{"compound": "polar-oriented Al₀.₂₅Ga₀.₇₅N with Si₃N₄ overlayers", "system": "Ga atom (bonded to 3 N at 2.01 to 2.03 Å; 1.8 Å from the defect's centre; 5.8 Å into the Al0.25Ga0.75N from the interface at the metal face (0001) of Al0.25Ga0.75N) at an N vacancy (charge 0; spin moment 1 μB; 5.8 Å into the Al0.25Ga0.75N from the interface at the N face (000-1) of Al0.25Ga0.75N) in a stack", "method": "HSE06 ΔSCF", "remark": "atoms' shifts narrowly missed their lab check; one small model of the interface; the mean of any spin-split line", "core-level Ga 2p binding-energy shift (relative to the mean line inside the Al0.25Ga0.75N without the defect) [eV]": -0.71}
{"compound": "amorphous In-Ga oxide (In:Ga = 2:1)", "system": "Ga atom (neighbours O at 1.82, 1.86 and 1.94 Å; H at 1.66 Å; nearest metal In at 3.16 Å; 1.66 Å from the defect) at an O vacancy holding one H (charge +1; as H on metal; the missing O was bonded to 2 In and 1 Ga; nearest metals Ga at 1.9 Å, In at 2.1 Å, In at 2.4 Å, Ga at 3.0 Å and In at 3.1 Å)", "method": "r2SCAN ΔSCF", "remark": "not checked against measurements; a learned potential made the glass; without the cell's charged background, about 0.2 eV higher per unit of positive charge", "core-level Ga 2p binding-energy shift (relative to its element's mean in the defect-free film) [eV]": 0.38}
{"compound": "amorphous Al2O3 on amorphous InGa3Zn2O8", "system": "Ga atom (bonded to 4 O at 1.85 to 1.97 Å; 3.0 Å from the defect's centre; 0.1 Å into the amorphous Al2O3 from the interface) at an O vacancy (charge +2; 1.9 Å into the amorphous Al2O3 from the interface) in a stack", "method": "r2SCAN ΔSCF on HSE06 geometries", "remark": "atoms' shifts narrowly missed their lab check; one small model of the interface; includes this model's interface dipole", "core-level Ga 2p binding-energy shift (relative to the mean line inside the amorphous InGa3Zn2O8 without the defect) [eV]": 1.23}
{"compound": "amorphous Ga-Zn mixed oxide with a molar Ga-to-Zn ratio of 5:1", "system": "Ga atom (neighbours O at 1.83, 1.84, 1.86 and 1.87 Å; nearest metal Ga at 2.88 Å; 2.1 Å from the defect) at an O vacancy (charge +2; the missing O was bonded to 4 Ga; nearest metals Ga at 2.0 Å, Ga at 2.1 Å, Ga at 2.3 Å, Ga at 2.4 Å and Ga at 3.6 Å)", "method": "HSE06 ΔSCF on r2SCAN geometries", "remark": "not checked against measurements; a learned potential made the glass; without the cell's charged background, about 0.2 eV higher per unit of positive charge", "core-level Ga 2p binding-energy shift (relative to its element's mean in the defect-free film) [eV]": 0.62}
{"compound": "amorphous Ga-Zn mixed oxide with a molar Ga-to-Zn ratio of 1:1", "system": "Ga atom (with a share of the trapped electrons; neighbours O at 1.87, 1.92 and 1.93 Å; nearest metal Ga at 2.64 Å; 1.58 Å from the defect) at an O vacancy (charge 0; the missing O was bonded to 3 Ga; nearest metals Ga at 1.6 Å, Ga at 1.7 Å, Ga at 2.4 Å, Zn at 3.0 Å and Zn at 3.4 Å)", "method": "r2SCAN ΔSCF", "remark": "not checked against measurements; a learned potential made the glass", "core-level Ga 2p binding-energy shift (relative to its element's mean in the defect-free film) [eV]": -0.21}
{"compound": "amorphous In-Ga-Zn oxide (In:Ga:Zn = 3:2:1)", "system": "Ga atom (neighbours O at 1.79, 1.83 and 1.90 Å; H at 1.68 Å; nearest metal Ga at 2.89 Å; 1.68 Å from the defect) at an O vacancy holding one H (charge +1; as H on metal; the missing O was bonded to 2 In and 2 Ga; nearest metals Ga at 1.8 Å, Ga at 2.1 Å, In at 2.5 Å, In at 2.6 Å and In at 3.6 Å)", "method": "r2SCAN ΔSCF", "remark": "not checked against measurements; a learned potential made the glass; without the cell's charged background, about 0.2 eV higher per unit of positive charge", "core-level Ga 2p binding-energy shift (relative to its element's mean in the defect-free film) [eV]": 0.43}
{"compound": "amorphous In-Ga mixed oxide with a molar In-to-Ga ratio of 1:1", "system": "Ga atom (neighbours O at 1.84, 1.92, 1.95 and 2.09 Å; H at 1.63 Å; nearest metal Ga at 3.02 Å; 1.63 Å from the defect) at an O vacancy holding two H (charge 0; as two H on metals; the missing O was bonded to 2 In and 1 Ga; nearest metals Ga at 1.7 Å, In at 2.2 Å, In at 2.2 Å, In at 3.6 Å and Ga at 3.7 Å)", "method": "LAK ΔSCF on r2SCAN geometries", "remark": "not checked against measurements; a learned potential made the glass", "core-level Ga 2p binding-energy shift (relative to its element's mean in the defect-free film) [eV]": -0.21}
{"compound": "amorphous In-Ga-Zn-O (In:Ga:Zn = 1:4:1)", "system": "Ga atom (neighbours O at 1.86, 1.86, 1.86 and 1.87 Å; nearest metal Ga at 2.86 Å; 2.34 Å from the defect) at an O vacancy (charge +2; the missing O was bonded to 1 In and 3 Ga; nearest metals Ga at 2.1 Å, Ga at 2.2 Å, Ga at 2.3 Å, In at 2.5 Å and Ga at 3.1 Å)", "method": "r2SCAN ΔSCF", "remark": "not checked against measurements; a learned potential made the glass; includes a lasting rearrangement of the glass; without the cell's charged background, about 0.2 eV higher per unit of positive charge", "core-level Ga 2p binding-energy shift (relative to its element's mean in the defect-free film) [eV]": 0.45}
{"compound": "amorphous Ga-Zn mixed oxide with a molar Ga-to-Zn ratio of 2:1", "system": "Ga atom (with a share of the trapped electrons; neighbours O at 1.86, 1.88 and 2.03 Å; nearest metal Ga at 2.39 Å; 1.89 Å from the defect) at an O vacancy (charge 0; the missing O was bonded to 3 Ga; nearest metals Ga at 1.4 Å, Ga at 1.9 Å, Ga at 2.7 Å, Zn at 3.2 Å and Ga at 3.5 Å)", "method": "HSE06 ΔSCF on r2SCAN geometries", "remark": "not checked against measurements; a learned potential made the glass", "core-level Ga 2p binding-energy shift (relative to its element's mean in the defect-free film) [eV]": -0.71}
{"compound": "a-SiO₂/a-InGaZnO₄ stack", "system": "Ga atom (bonded to 4 O at 1.81 to 1.89 Å; 2.2 Å from the defect's centre; 4.4 Å into the amorphous InGaZnO4 from the interface) at a Ga vacancy with added 2 H (charge -1; 2.4 Å into the amorphous InGaZnO4 from the interface) in a stack", "method": "r2SCAN ΔSCF on HSE06 geometries", "remark": "atoms' shifts narrowly missed their lab check; one small model of the interface; includes a wider rearrangement of the stack; atoms move off their sites", "core-level Ga 2p binding-energy shift (relative to the same atom without the defect) [eV]": -0.05}
{"compound": "Al₂O₃ on (0001) GaN", "system": "Ga atom (bonded to 1 O at 1.89 Å and 3 N at 1.94 to 1.96 Å; 2.6 Å from the defect's centre; 0.9 Å into the GaN from the interface at the Ga face (0001) of GaN) at interstitial H (charge -1; 2.7 Å into the GaN from the interface at the Ga face (0001) of GaN) in a stack", "method": "PBEsol ΔSCF on HSE06 geometries", "remark": "atoms' shifts narrowly missed their lab check; one small model of the interface; the glass has partly ordered", "core-level Ga 2p binding-energy shift (relative to the mean line inside the GaN without the defect) [eV]": -0.15, "initial-state part of the Ga 2p shift (relative to the mean line inside the GaN without the defect) [eV]": -0.38, "final-state (screening) part of the Ga 2p shift (relative to the mean line inside the GaN without the defect) [eV]": 0.23}
{"compound": "gallium(III) phosphide", "system": "scandium dopant on a gallium site (Sc_{Ga}), charge 0, atom: Ga with 4 P at 2.36 Å, 5.4 Å from the defect", "method": "r2SCAN ΔSCF", "remark": "such values missed their lab check, which had only other elements; one k-point can split like atoms by about 0.3 eV", "core-level Ga 2p binding-energy shift (relative to the perfect crystal) [eV]": 0.01, "initial-state part of the Ga 2p shift (relative to the perfect crystal) [eV]": 0.01, "final-state (screening) part of the Ga 2p shift (relative to the perfect crystal) [eV]": 0.00}